When PtCo₂Fe₉ (space group P4/mmm, #123) is calculated with r2SCAN, the length of lattice vector a is 4.083 Å and the unit-cell parameter c is 8.638 Å.